Simulation summary

Sn$_{2}$GeSiO$_{8}$ (Cmm2, orthorhombic) was studied in DFT-r2SCAN, where its wavenumber of the lowest-lying optical phonon at the Brillouin zone centre (negative if imaginary) equals 147.0 cm-1, its average lattice thermal conductivity at 300 K equals 19.61 W/(m K) and its orientation-averaged phonon thermal conductivity at 300 K for isotopically pure material equals 20.25 W/(m K). B33 HfNi (Cmcm) was studied in PET-OMAD-S (machine-learned potential), where its bulk modulus B$_{0}$ equals 146 GPa. Within optPBE-vdW, lithium bisulfide (Ama2, orthorhombic) (remark: without LO-TO splitting) is found to have a highest phonon wavenumber at q = 0 (without LO–TO splitting) of 2568 cm-1. Within PET-OMat-S (machine-learned potential), W$_{2}$Pd$_{2}$TiHf (Imm2, orthorhombic) is found to have a mean atomic volume of 17.3 A^3/atom. HfMnCoGe (F-43m) was studied in GAM, where its ΔH$_{f}$ equals -0.24 eV atom⁻¹. Within DFT-r2SCAN, RuLa (Pm-3m, cubic) is found to have a N(E) within ~0.2 eV of E$_{F}$ of 0.682 states/eV per atom, a direction-averaged Drude plasma frequency of 6.290 eV and a bulk resistivity × MFP, directional mean of 8.970 10⁻¹⁶ Ω m². beta-diarsenic tritelluride ((0001) plane strained biaxially by -0.8%) was studied in BEEF-vdW, where its strain energy E$_{s}$ equals 0.924 meV per atom and its half-trace of the in-plane stress tensor (compression negative) equals -0.622 GPa. Within r²SCAN+D3(BJ), 1T-hafnium(IV) selenide (P-3m1, trigonal) (remark: without LO-TO splitting) is found to have a highest phonon wavenumber at q = 0 (without LO–TO splitting) of 223 cm-1.